Computed values

Q: What does G0W0@r²SCAN give for InGeTe2 (R-3m)?
A: The G0W0 band narrowing at the Fermi level (r2SCAN starting point) is -2 %, the occupied bandwidth from G₀W₀ on top of r²SCAN is 6.39 eV and the G0W0 quasiparticle weight at the Fermi level (r2SCAN starting point) is 0.75.

Task: estimate the HSE06 result for orthorhombic Au2 O3 Si1 (Cmcm).
Answer: calculated VBM–CBM gap 1.86 eV

Task: estimate the r2SCAN result for monoclinic Ag1 Al1 Cd1 Te3 (Cm) (carriers: holes, per-atom: 0.05).
Answer: SC transition temperature (r2SCAN, hole-doped, 0.05 h⁺/atom) 0.0 K, r2SCAN-based critical temperature for superconductivity in anisotropic theory under p-type doping of 0.05 holes per atom 0.0 K, r2SCAN electron-phonon coupling constant λ at a doping of 0.05 holes per atom 0.10 and logarithmic average phonon frequency ω_log at 0.05 holes per atom in r2SCAN 9.0 meV

Q: What does r2SCAN give for tetragonal N1 Ti2 (P4/nmm)?
A: The magnetization M is 0.00 μB per atom.

Q: What does r2SCAN give for the (001) surface plane of tetragonal Dy1 Ir2 Si2 (I4/mmm)?
A: The γ_surf is 1.71 J m-2.

Q: What does r2SCAN give for hexagonal As3 Ba5 O13 (P6_3/m)?
A: The mean atomic volume is 17.9 Å³/atom.

Task: estimate the r2SCAN result for the (102) surface plane of tetragonal Al4 Ca1 Rh1 Si2 (P4/mmm).
Answer: γ_surf 1.01 J m-2

Task: estimate the r²SCAN+rVV10 result for Pb3MoO6 (C2/c).
Answer: bulk modulus B0 24 GPa